Relaxed structures from a DFT study of interstitial K near the interface of HfO2/SiO2 on Si(001) (model 2)

They can include metastable forms and reference structures, such as a clean host or a free molecule. Learned potentials proposed many of the starting structures, and made any amorphous part.

A periodic cell (H4Hf33KO130Si122, net moment 1 μB), relaxed in HSE06:
290
Lattice="10.8885 0 0 0 10.8885 0 -0.2638 -0.329 39.0348" pbc="T T T"
O 7.96 7.955 0.191
O 2.747 8.048 0.264
O 2.712 2.532 0.352
Si 1.657 6.883 0.647
Si 9.033 9.128 0.606
Si 7.393 1.612 0.721
Si 6.856 6.855 0.708
Si 1.608 1.401 0.776
Si 8.995 3.413 0.783
Si 3.768 3.678 0.845
Si 3.846 9.158 0.784
Si 10.786 7.995 1.78
Si 5.486 2.494 1.901
Si 8.035 5.218 1.941
Si 10.801 2.499 1.988
Si 2.635 5.29 2.087
Si 5.381 8.002 2.101
Si 2.683 10.699 2.076
Si 8.115 10.719 2.075
Si 9.473 6.608 3.231
Si 4.111 1.173 3.343
Si 1.227 9.313 3.294
Si 9.542 1.118 3.414
Si 1.229 3.914 3.366
Si 6.711 3.893 3.355
Si 4.037 6.604 3.428
Si 6.711 9.4 3.424
Si 2.683 2.549 4.64
Si 8.129 7.972 4.638
Si 8.116 2.523 4.659
Si 5.375 5.228 4.741
Si 10.777 5.283 4.691
Si 2.614 7.982 4.666
Si -0.031 10.648 4.747
Si 5.365 10.722 4.779
Si 1.346 1.169 6.023
Si 9.44 3.893 6.041
Si 1.28 6.622 6.038
Si 6.763 6.619 6.025
Si 6.762 1.199 6.064
Si 4.001 3.883 6.074
Si 3.97 9.329 6.056
Si 9.46 9.306 6.065
Si -0.045 2.527 7.349
Si 5.396 2.544 7.409
Si 2.637 5.266 7.39
Si 8.092 5.259 7.391
Si 5.366 7.959 7.364
Si 10.825 7.96 7.407
Si 2.65 10.701 7.414
Si 8.098 10.695 7.391
Si 4.035 1.167 8.737
Si 9.473 1.181 8.722
Si 1.288 3.892 8.734
Si 9.454 6.604 8.749
Si 6.728 9.314 8.725
Si 6.747 3.916 8.775
Si 4.004 6.621 8.755
Si 1.284 9.332 8.765
Si 2.678 2.543 10.058
Si 8.157 2.567 10.098
Si 10.797 5.233 10.088
Si 5.364 5.266 10.116
Si 2.655 7.989 10.126
Si 8.09 7.963 10.087
Si 5.378 10.676 10.07
Si 10.771 10.671 10.088
Si 1.279 1.171 11.342
Si 6.78 1.152 11.359
Si 1.242 6.603 11.431
Si 4.026 3.877 11.463
Si 9.489 3.922 11.54
Si 6.743 6.62 11.47
Si 9.41 9.317 11.485
Si 4.035 9.357 11.483
Si 5.46 2.473 12.727
Si 2.599 10.753 12.73
Si 0.037 2.504 12.787
Si 2.613 5.252 12.758
Si 10.752 7.924 12.826
Si 5.437 8.016 12.837
Si 8.049 10.723 12.81
Si 8.058 5.273 12.891
Si 3.983 1.232 14.055
Si 9.506 1.162 14.088
Si 4.019 6.606 14.055
Si 1.271 9.34 14.061
Si 1.383 3.841 14.211
Si 6.741 3.788 14.205
Si 9.35 6.672 14.321
Si 6.677 9.461 14.29
Si 4.971 4.874 15.273
Si 2.825 8.151 15.322
Si 3.403 3.099 15.379
Si 10.538 4.916 15.351
Si 10.663 10.515 15.405
Si 8.391 2.64 15.508
Si 4.885 10.519 15.502
Si 8.295 8.445 15.662
O 9.433 3.838 15.882
O 3.882 9.276 15.875
O 9.543 9.45 15.992
H 0.423 0.257 16.589
O 2.112 7.439 16.609
H 5.271 5.222 16.693
O 0.397 5.356 16.715
O 8.069 1.878 16.924
O 5.07 0.369 16.963
O 3.811 2.69 16.956
O 7.59 8.308 17.171
Si 1.183 6.484 17.486
Si 4.659 1.661 17.859
O 0.046 7.41 18.177
Si 7.617 1.443 18.411
O 2.097 5.634 18.531
O 7.61 10.692 18.512
O 6.09 2.033 18.575
Si 7.578 9.083 18.59
O 3.599 1.471 19.11
O 3.913 7.388 19.068
O 4.104 9.925 19.385
O 8.64 2.02 19.543
O 8.849 8.53 19.472
O 6.311 8.551 19.492
Si 10.355 7.904 19.576
Si 3.056 6.164 19.693
Si 4.738 8.527 19.852
Si 3.629 0.323 20.206
O 4.136 5.125 20.261
O 0.548 8.796 20.311
O 9.997 6.589 20.523
O 10.477 3.765 20.595
O 6.741 5.809 20.735
Si 9.64 2.366 20.795
O 2.017 6.575 20.903
O 2.227 -0.108 20.954
O 10.718 1.118 20.986
Si 5.397 5.099 21.266
O 4.594 0.673 21.44
O 4.23 8.357 21.407
Hf 8.241 6.758 21.579
O 5.587 3.558 21.675
Hf 1.966 8.509 21.695
Hf 0.213 5.246 21.801
O 6.994 10.504 21.828
Si 1.009 0.541 21.914
O 8.787 2.411 22.187
O 9.074 8.697 22.319
Si 5.638 0.216 22.541
O 6.786 7.938 22.599
O 9.135 5.483 22.7
O 0.695 10.019 22.707
O 5.055 5.732 22.788
Si 7.636 9.335 22.752
O 1.618 1.61 22.918
O 0.567 7.347 22.973
O -0.055 3.795 23.131
O 2.022 5.014 23.132
O 5.978 1.484 23.512
O 2.896 8.174 23.509
Hf 5.372 3.587 23.605
Hf 4.898 7.737 23.604
O 5.274 9.949 23.644
Hf 9.071 3.316 23.914
Hf 10.413 8.83 24.012
Hf 1.58 3.199 24.13
O 7.909 9.922 24.237
O 3.66 2.859 24.335
O 7.169 3.985 24.285
Hf 1.961 6.551 24.46
O 8.977 7.701 24.96
O -0.167 2.412 25.211
O 3.81 6.569 25.186
Hf 6.619 0.429 25.276
O 8.233 1.863 25.273
O 6.131 7.537 25.262
O 0.66 5.236 25.396
O 0.004 10.237 25.434
O 0.669 7.829 25.616
O 5.21 4.413 25.875
O 9.082 4.496 25.91
Hf 9.976 6.346 26.132
O 5.806 1.999 26.216
O 2.006 3.311 26.155
Hf 9.776 0.84 26.302
Hf 3.907 2.802 26.425
Hf 7.157 3.63 26.407
Hf 7.546 8.593 26.351
O 5.643 10.077 26.457
O 8.169 10.534 26.606
Hf 5.175 6.345 26.757
Hf 0.194 3.715 27.027
Hf 1.157 9.418 27.148
O 3.061 8.852 27.235
O 3.33 1.036 27.3
O 6.837 5.263 27.541
O 8.996 7.613 27.458
O 9.717 2.328 27.694
O 6.328 7.814 27.798
O 0.059 0.071 27.892
O 10.662 5.547 27.885
Hf 4.45 10.192 28.143
O 7.239 2.842 28.331
O 3.844 3.572 28.334
O 3.833 6.267 28.263
O 0.742 8.011 28.487
O 1.083 2.761 28.559
O 6.441 10.183 29.082
Hf 2.887 1.964 29.191
O 2.31 10.05 29.242
Hf 9.912 7.141 29.293
Hf 2.713 7.775 29.291
O 4.589 0.897 29.466
Hf 10.508 1.401 29.454
Hf 7.152 4.542 29.525
Hf 6.593 1.314 29.584
O 4.468 8.655 29.622
O 8.605 0.802 29.693
O 8.852 5.483 29.782
Hf 6.423 8.197 29.811
Hf 4.123 4.855 30.012
O 5.926 6.09 29.99
O 8.552 8.477 30.072
O 5.633 3.259 30.273
O 1.503 1.288 30.505
O 2.709 6.097 30.544
O 2.887 3.336 30.832
O 10.497 10.514 30.834
O -0.175 6.464 31.014
O 10.481 2.872 31.056
O 1.8 8.262 31.125
Hf 1.622 10.226 31.198
Hf 8.52 10.342 31.271
O 7.83 3.84 31.387
O 6.971 1.159 31.53
Hf 9.691 4.744 31.588
O 6.776 9.195 31.681
Hf 1.371 2.765 32.031
O 3.384 10.404 32.075
O 4.961 4.82 32.154
Hf 6.137 2.944 32.306
Hf 1.528 6.564 32.278
O 0.78 4.613 32.499
O 5.297 7.515 32.699
O 1.166 0.779 32.934
O 4.666 1.69 32.896
Si 6.175 8.797 33.143
Si 4.716 6.065 33.197
Si 4.193 0.202 33.252
O 9.003 5.379 33.31
O 8.832 10.382 33.257
O 3.147 6.238 33.396
O 0.566 7.623 33.635
O 5.349 10.059 33.762
O 6.504 3.321 34.232
O 7.378 8.479 34.188
O 1.589 2.658 34.415
Si 1.687 0.971 34.45
O 5.604 5.804 34.513
O 3.205 0.434 34.581
Si 8.54 9.564 34.626
Si 9.243 5.165 34.879
O 10.183 3.834 35.049
Si 0.031 7.665 35.14
Si 6.386 4.588 35.213
O 9.901 8.931 35.25
Si 0.792 3.589 35.575
O 10.013 6.393 35.55
O 0.812 0.41 35.664
O 7.865 4.992 35.696
O 1.617 4.924 35.8
O 7.883 10.421 35.869
O 1.326 7.551 36.145
K 5.371 1.397 36.223
O 5.467 4.237 36.499
Si 1.922 6.178 36.807
O 0.746 2.661 36.889
Si 0.272 1.115 37.042
O 3.543 6.15 36.98
O 9.562 1.04 37.107
Si 8.395 -0.053 37.362
Si 4.684 5.164 37.601
O 7.146 0.681 38.135
O 1.135 5.884 38.194
O 9.008 9.607 38.212
O 0.905 0.439 38.343
H 9.086 3.452 38.419
O 5.781 6.018 38.403
O 3.983 4.028 38.477
H 4.208 9.432 38.604

A periodic cell (H8Hf66KO260Si244, charge +1), relaxed in HSE06:
579
Lattice="10.8885 10.8885 0 -10.8885 10.8885 0 -0.2638 -0.329 39.0348" pbc="T T T"
O -2.93 7.975 0.209
O 7.955 7.966 0.198
O 2.737 8.06 0.27
O 2.739 18.956 0.277
O -8.193 13.435 0.36
O 2.684 13.458 0.37
Si 1.652 6.888 0.616
Si -1.855 9.149 0.588
Si 9.018 9.162 0.563
Si 1.651 17.781 0.616
Si -1.911 3.428 0.74
Si -4.045 6.869 0.683
Si 6.845 6.866 0.682
Si 3.846 9.177 0.746
Si -9.303 12.3 0.744
Si 1.6 12.303 0.746
Si -3.506 12.507 0.681
Si 7.362 12.506 0.655
Si -7.045 9.177 0.766
Si -1.897 14.32 0.753
Si -7.128 14.581 0.817
Si 3.759 14.597 0.816
Si -0.115 18.905 1.75
Si -0.104 8.006 1.765
Si -2.857 5.229 1.92
Si -5.413 13.392 1.884
Si 5.474 13.4 1.869
Si -2.855 16.12 1.925
Si -0.109 2.521 1.965
Si 8.094 10.745 2.048
Si -0.098 13.405 1.973
Si 2.628 5.301 2.071
Si -5.516 8.016 2.091
Si 5.37 8.018 2.082
Si -8.219 10.715 2.057
Si -2.784 10.737 2.061
Si 2.682 10.713 2.051
Si 2.622 16.194 2.078
Si -1.422 6.619 3.211
Si -1.419 17.515 3.208
Si 1.217 3.928 3.343
Si 1.224 9.332 3.272
Si -6.791 12.071 3.324
Si 4.103 12.078 3.316
Si -4.183 14.797 3.335
Si 6.699 14.797 3.329
Si 1.215 20.217 3.272
Si 4.031 6.616 3.407
Si -4.189 9.417 3.408
Si 6.701 9.419 3.4
Si -1.358 12.025 3.398
Si 9.526 12.021 3.389
Si 1.216 14.822 3.351
Si 4.025 17.506 3.413
Si -2.769 7.987 4.635
Si 2.673 13.449 4.636
Si -8.217 13.45 4.638
Si -2.771 18.877 4.631
Si -0.119 5.297 4.683
Si 2.608 7.997 4.665
Si -0.04 10.663 4.738
Si -2.783 13.429 4.668
Si 8.103 13.43 4.66
Si -5.52 16.128 4.735
Si 5.369 16.128 4.734
Si -0.123 16.189 4.685
Si 2.604 18.888 4.667
Si -0.045 21.554 4.735
Si -5.535 10.738 4.773
Si 5.354 10.739 4.766
Si -1.455 3.912 6.036
Si -4.137 6.63 6.02
Si 1.269 6.635 6.033
Si -9.557 12.067 6.018
Si 1.334 12.069 6.019
Si -1.455 14.804 6.041
Si -4.136 17.52 6.019
Si 1.267 17.524 6.035
Si -6.926 9.348 6.054
Si -1.436 9.324 6.059
Si 3.966 9.349 6.05
Si -4.141 12.098 6.065
Si 6.748 12.098 6.06
Si -6.896 14.787 6.069
Si 3.993 14.787 6.069
Si -1.438 20.213 6.057
Si -0.055 2.542 7.36
Si -2.804 5.274 7.401
Si 2.629 5.281 7.401
Si -5.531 7.976 7.375
Si -0.074 7.974 7.417
Si 5.357 7.977 7.373
Si -8.25 10.717 7.424
Si -2.8 10.709 7.402
Si 2.64 10.715 7.422
Si 8.087 10.71 7.4
Si -5.504 13.447 7.423
Si -0.054 13.43 7.361
Si 5.385 13.446 7.42
Si -2.806 16.164 7.404
Si 2.629 16.169 7.4
Si -0.076 18.864 7.417
Si 1.277 3.907 8.743
Si -4.17 9.33 8.737
Si 6.719 9.331 8.736
Si -6.865 12.069 8.749
Si -1.424 12.083 8.733
Si 4.025 12.068 8.748
Si 9.464 12.082 8.732
Si 1.278 14.796 8.744
Si -1.443 6.618 8.761
Si 3.997 6.636 8.764
Si 1.274 9.346 8.773
Si -4.152 14.82 8.785
Si 6.737 14.82 8.783
Si -1.444 17.508 8.762
Si 3.997 17.523 8.765
Si 1.273 20.235 8.773
Si -0.099 5.25 10.108
Si -2.809 7.977 10.111
Si 2.644 8.002 10.145
Si -5.519 10.692 10.09
Si -0.125 10.685 10.104
Si 5.369 10.692 10.09
Si -8.221 13.446 10.079
Si 2.668 13.445 10.078
Si -2.743 13.469 10.118
Si 8.146 13.469 10.117
Si -0.099 16.138 10.109
Si -5.531 16.172 10.135
Si 5.358 16.171 10.134
Si -2.809 18.867 10.111
Si 2.644 18.89 10.145
Si -0.126 21.574 10.104
Si -9.619 12.072 11.358
Si -4.12 12.057 11.378
Si 1.27 12.071 11.358
Si 6.769 12.057 11.377
Si -4.156 6.634 11.492
Si 1.235 6.619 11.451
Si -1.487 9.335 11.502
Si -6.864 9.37 11.501
Si 4.025 9.37 11.501
Si -6.87 14.783 11.479
Si 4.019 14.782 11.478
Si -4.156 17.523 11.493
Si 1.234 17.507 11.451
Si -1.487 20.224 11.503
Si -1.409 3.936 11.555
Si -1.409 14.825 11.556
Si 0.027 2.511 12.806
Si 2.607 5.268 12.783
Si -2.852 10.74 12.833
Si 8.036 10.74 12.833
Si -8.3 10.769 12.752
Si 2.589 10.769 12.752
Si -5.437 13.38 12.753
Si 0.028 13.399 12.806
Si 5.452 13.379 12.752
Si 2.607 16.156 12.782
Si -2.836 5.292 12.916
Si -0.143 7.94 12.85
Si -5.464 8.029 12.865
Si 5.424 8.029 12.865
Si -2.836 16.18 12.917
Si -0.144 18.828 12.851
Si -1.393 1.177 14.107
Si 4.007 6.62 14.086
Si 1.264 9.356 14.081
Si -6.914 12.134 14.074
Si -1.393 12.065 14.107
Si 3.975 12.134 14.074
Si 4.007 17.509 14.085
Si 1.263 20.245 14.08
Si 1.382 3.842 14.222
Si -4.153 14.696 14.226
Si 1.383 14.731 14.223
Si 6.736 14.697 14.225
Si -1.541 6.687 14.345
Si -4.222 9.476 14.309
Si 6.667 9.477 14.309
Si -1.541 17.576 14.346
Si -5.923 15.778 15.3
Si 4.966 15.778 15.3
Si -0.346 4.927 15.366
Si -8.08 8.167 15.357
Si 2.809 8.167 15.357
Si -0.234 10.533 15.426
Si -7.491 13.996 15.408
Si 3.398 13.997 15.408
Si -0.345 15.815 15.367
Si -0.234 21.422 15.426
Si -2.504 2.657 15.533
Si -6.011 10.537 15.526
Si 4.878 10.536 15.527
Si -2.503 13.545 15.534
Si -2.603 8.459 15.685
Si 8.286 8.459 15.684
O -1.458 3.855 15.891
O -7.014 9.292 15.885
O 3.875 9.292 15.885
O -1.458 14.744 15.89
O -1.352 9.463 15.997
O -1.352 20.353 15.997
O 2.085 7.471 16.637
H -10.472 11.167 16.605
H 0.416 11.167 16.606
O 2.084 18.36 16.635
O 0.433 5.354 16.709
H -5.618 16.127 16.717
H 5.271 16.129 16.716
O 0.433 16.241 16.71
O -2.833 12.782 16.936
O 8.054 12.783 16.935
O -5.831 11.283 16.974
O 5.058 11.282 16.974
O -7.092 13.591 16.976
O 3.799 13.591 16.976
O -3.316 8.322 17.174
O 7.573 8.322 17.173
Si 1.182 6.485 17.517
Si 1.182 17.373 17.516
Si -6.239 12.565 17.89
Si 4.65 12.565 17.891
O 0.02 7.368 18.205
O 0.02 18.256 18.204
Si -3.28 12.344 18.431
Si 7.61 12.344 18.431
O 2.12 5.635 18.535
O -3.308 10.706 18.501
O 7.586 10.707 18.501
O 2.122 16.526 18.534
Si -3.314 9.097 18.603
Si 7.574 9.097 18.603
O -4.804 12.944 18.585
O 6.085 12.942 18.586
O -6.989 7.418 19.073
O 3.903 7.411 19.072
O -7.298 12.372 19.132
O 3.59 12.37 19.13
O -2.016 8.583 19.441
O 4.12 9.945 19.388
O -6.757 9.951 19.392
O -2.019 19.466 19.442
O -2.244 2.027 19.545
O -4.576 8.546 19.494
O 6.31 8.552 19.492
O -2.246 12.914 19.547
Si -0.548 7.902 19.601
Si -0.549 18.789 19.601
Si 3.065 6.178 19.708
Si 3.066 17.07 19.707
Si -6.148 8.542 19.866
Si 4.738 8.54 19.864
Si -7.263 11.216 20.227
Si 3.623 11.213 20.224
O 4.159 5.15 20.261
O 0.559 8.785 20.307
O 4.163 16.044 20.259
O 0.558 19.672 20.306
O -0.423 3.793 20.578
O -0.925 6.6 20.558
O -0.424 14.679 20.58
O -0.923 17.485 20.557
Si -1.246 2.39 20.804
O -4.122 5.801 20.768
Si -1.247 13.277 20.805
O -4.124 16.692 20.762
O 2.016 6.573 20.91
O 2.016 17.461 20.909
O -0.163 1.146 20.997
O -8.67 10.776 20.951
O 2.218 10.778 20.954
O -0.165 12.032 21
Si -5.48 15.996 21.283
Si 5.408 15.998 21.286
O -6.655 8.371 21.416
O 4.232 8.37 21.415
O -6.307 11.566 21.465
O 4.586 11.561 21.458
Hf -2.639 6.722 21.672
Hf 1.954 8.512 21.718
O -5.31 14.451 21.677
O 5.572 14.452 21.68
Hf -2.639 17.609 21.668
Hf 1.955 19.4 21.716
Hf 0.233 5.244 21.818
O -3.904 10.486 21.779
O 6.986 10.484 21.779
Hf 0.232 16.13 21.819
Si -9.879 11.435 21.922
Si 1.008 11.435 21.925
O -2.113 2.438 22.182
O -2.114 13.324 22.185
O -1.806 8.67 22.286
O -1.806 19.556 22.285
Si -5.229 11.106 22.533
Si 5.659 11.102 22.531
O -4.088 7.947 22.629
O 6.799 7.944 22.625
Si -3.226 9.348 22.719
Si 7.661 9.344 22.718
O -10.209 10.021 22.701
O 0.679 10.021 22.704
O -1.712 5.452 22.778
O -5.821 5.747 22.8
O 5.068 5.743 22.799
O -1.714 16.339 22.776
O -9.241 12.48 22.929
O 1.644 12.481 22.933
O 0.567 7.36 22.98
O 0.568 18.246 22.979
O -0.019 3.739 23.086
O 2.025 5.024 23.136
O -0.021 14.627 23.089
O 2.024 15.911 23.134
O -7.982 8.183 23.521
O 2.906 8.182 23.522
O -4.863 12.376 23.487
O 6.022 12.372 23.486
Hf -5.981 7.732 23.625
Hf 4.908 7.732 23.623
Hf -5.496 14.448 23.611
Hf 5.392 14.444 23.614
O -5.56 9.967 23.665
O 5.326 9.961 23.661
Hf -1.788 3.331 23.917
Hf -1.789 14.218 23.919
Hf -0.498 8.851 24.034
Hf -0.497 19.737 24.031
Hf 1.604 3.195 24.127
Hf 1.602 14.085 24.131
O -2.876 9.988 24.164
O 8.008 9.981 24.165
O -3.702 3.987 24.278
O -7.213 13.723 24.327
O 3.672 13.723 24.329
O -3.702 14.875 24.282
Hf 1.958 6.562 24.472
Hf 1.959 17.449 24.471
O -1.927 7.715 24.974
O -1.925 18.6 24.97
O -0.142 2.419 25.21
O 3.813 6.562 25.188
O -0.144 13.306 25.215
O 3.814 17.451 25.187
O -4.751 7.529 25.279
O 6.138 7.525 25.276
Hf -4.232 11.3 25.251
Hf 6.657 11.3 25.252
O -2.635 12.753 25.271
O 8.256 12.753 25.266
O 0.648 5.236 25.377
O 0.037 10.247 25.437
O 0.65 16.12 25.374
O 0.037 21.133 25.433
O 0.659 7.832 25.618
O 0.66 18.718 25.617
O -1.798 4.492 25.911
O -5.67 15.281 25.869
O 5.217 15.281 25.867
O -1.8 15.377 25.914
O 2.032 3.336 26.149
Hf -0.918 6.347 26.133
Hf -0.916 17.231 26.129
O -5.068 12.868 26.176
O 5.821 12.87 26.172
O 2.03 14.222 26.153
Hf -1.092 0.842 26.293
Hf -1.094 11.729 26.3
Hf -3.72 3.617 26.4
Hf -3.362 8.58 26.4
Hf 7.527 8.579 26.395
Hf -6.969 13.663 26.42
Hf 3.918 13.661 26.423
Hf -3.72 14.501 26.401
O -5.202 10.058 26.454
O 5.687 10.055 26.451
O -2.694 10.515 26.58
O 8.197 10.514 26.577
Hf -5.714 6.316 26.761
Hf 5.173 6.318 26.762
Hf 0.212 3.718 27.022
Hf 0.211 14.601 27.027
O -7.807 8.821 27.235
O 3.082 8.819 27.235
Hf -9.708 9.424 27.161
Hf 1.182 9.425 27.164
O -7.549 11.893 27.279
O 3.339 11.892 27.28
O -4.047 5.248 27.535
O -1.906 7.591 27.475
O -4.048 16.13 27.541
O -1.906 18.472 27.469
O -1.159 2.331 27.684
O -1.161 13.215 27.695
O -4.583 7.793 27.822
O 6.306 7.788 27.816
O 0.068 0.072 27.886
O -0.21 5.548 27.878
O 0.064 10.954 27.895
O -0.206 16.434 27.875
Hf -6.414 10.158 28.134
Hf 4.476 10.156 28.137
O 3.832 6.231 28.265
O -3.652 13.705 28.322
O 7.24 13.71 28.315
O -7.027 14.422 28.332
O 3.861 14.422 28.331
O 3.835 17.123 28.261
O 1.101 2.749 28.544
O 0.747 8.007 28.484
O 1.101 13.626 28.546
O 0.746 18.896 28.485
O 6.456 10.148 29.079
O -4.432 10.15 29.084
O -8.579 10.046 29.215
O 2.319 10.042 29.224
Hf -8 12.812 29.177
Hf 2.895 12.813 29.183
Hf -0.968 7.128 29.297
Hf -8.168 7.743 29.281
Hf 2.719 7.749 29.287
Hf -0.969 18.013 29.293
Hf -0.381 1.395 29.444
O -6.287 11.757 29.447
O 4.603 11.754 29.445
Hf -3.727 4.515 29.525
Hf -0.372 12.278 29.455
Hf -3.726 15.406 29.522
O -6.424 8.637 29.632
O 4.468 8.632 29.63
Hf -4.288 12.178 29.579
Hf 6.602 12.183 29.577
O -2.276 11.67 29.685
O 8.611 11.672 29.663
O -2.028 5.469 29.774
Hf -4.474 8.162 29.843
Hf 6.42 8.164 29.839
O -2.021 16.341 29.772
Hf 4.126 4.82 30.008
O -4.957 6.063 29.993
O 5.929 6.055 29.993
Hf 4.131 15.703 30.016
O -2.338 8.453 30.084
O -2.337 19.334 30.069
O -5.244 14.119 30.275
O 5.646 14.117 30.266
O 2.715 6.069 30.543
O -9.389 12.16 30.493
O 1.506 12.157 30.5
O 2.714 16.957 30.535
O 2.899 3.298 30.826
O -0.384 10.494 30.83
O 10.498 10.496 30.81
O 2.893 14.193 30.819
O -0.402 2.862 31.042
O -0.169 6.448 31.014
O -0.398 13.748 31.05
O -0.168 17.335 31.012
O 1.808 8.244 31.115
O 1.817 19.134 31.113
Hf -9.274 10.207 31.175
Hf 1.642 10.213 31.204
Hf -2.355 10.317 31.254
Hf 8.516 10.328 31.256
O -3.046 3.815 31.369
O -3.051 14.714 31.39
O -3.911 12.03 31.524
O 6.995 12.012 31.516
Hf -1.201 4.727 31.583
Hf -1.186 15.616 31.584
O -4.115 9.191 31.688
O 6.782 9.18 31.673
Hf 1.371 2.748 32.017
O -7.505 10.421 32.042
Hf 1.382 13.632 32.029
O 3.382 10.398 32.09
O 4.955 15.673 32.144
O -5.929 15.673 32.158
Hf 1.535 6.548 32.269
Hf -4.737 13.81 32.3
Hf 6.135 13.786 32.318
Hf 1.545 17.43 32.266
O 0.789 4.595 32.495
O 0.79 15.484 32.497
O -5.563 7.472 32.674
O 5.328 7.474 32.662
O -9.737 11.65 32.92
O 1.15 11.662 32.927
O 4.662 12.549 32.868
O -6.181 12.544 32.954
Si -4.716 8.766 33.141
Si 6.18 8.771 33.134
Si -6.159 6.028 33.19
Si 4.723 6.044 33.183
O -2.048 10.365 33.248
O 8.853 10.355 33.23
Si -6.704 11.06 33.248
O -1.882 5.378 33.303
Si 4.201 11.071 33.29
O -1.878 16.256 33.307
O 3.156 6.231 33.393
O 3.161 17.118 33.388
O 0.564 7.613 33.623
O 0.579 18.496 33.617
O 5.344 10.008 33.748
O -5.57 10.007 33.768
O 7.397 8.448 34.162
O -3.513 8.47 34.194
O -4.354 14.202 34.231
O 6.559 14.227 34.184
O 1.592 2.634 34.408
Si -9.218 11.835 34.435
Si 1.692 11.842 34.441
O 1.594 13.534 34.406
O -5.28 5.775 34.509
O 5.604 5.791 34.51
Si 8.546 9.546 34.599
Si -2.343 9.55 34.609
O -7.708 11.28 34.569
O 3.179 11.275 34.576
Si -1.654 5.152 34.87
Si -1.631 16.048 34.873
O -0.703 3.823 35.032
Si 0.025 7.65 35.124
O -0.695 14.716 35.051
Si 0.037 18.548 35.116
Si -4.497 4.549 35.214
Si -4.483 15.475 35.201
O -0.977 19.808 35.228
O -0.995 8.914 35.255
O -0.867 6.372 35.547
O -0.857 17.271 35.547
Si 0.791 3.574 35.553
O 0.78 11.302 35.647
Si 0.811 14.471 35.557
O -3.019 4.982 35.702
O -10.102 11.289 35.652
O -3.009 15.882 35.699
O 1.628 4.903 35.79
O 7.902 10.399 35.833
O 1.631 15.81 35.787
O -2.996 10.43 35.852
K -5.409 12.249 36.011
O 1.323 7.542 36.133
O 1.33 18.448 36.129
O -5.402 15.119 36.495
O 5.479 15.148 36.512
Si 1.923 6.169 36.774
Si 1.931 17.074 36.772
O 0.739 2.657 36.88
O 0.751 13.559 36.888
Si 0.242 1.117 37.016
O 3.544 6.151 36.967
Si 0.274 12.016 37.018
O 3.548 17.077 36.959
O -1.352 1.059 37.109
O -1.329 11.951 37.122
Si -2.488 10.848 37.337
Si 8.35 10.856 37.311
Si 4.688 5.163 37.568
Si 4.687 16.076 37.563
O -3.747 11.574 38.117
O 7.132 11.562 38.134
O 1.143 5.881 38.178
O -1.884 9.623 38.204
O 8.984 9.63 38.184
O 1.146 16.785 38.173
O -10.005 11.335 38.329
O 0.892 11.336 38.334
H -1.802 3.486 38.39
O 5.774 6.021 38.392
O -5.12 6.061 38.39
H -1.807 14.363 38.392
O 3.982 4.04 38.464
O 3.949 15.008 38.496
H -6.68 9.449 38.59
H 4.206 9.441 38.57
